DFT results

Within r²SCAN, Nb3Rh2Ta3 (Pmm2, orthorhombic) is found to have an enthalpy of formation of -0.34 eV per atom. Within r²SCAN, Dy3CuSiSe7 (P63) is found to have an enthalpy of formation of -1.54 eV per atom.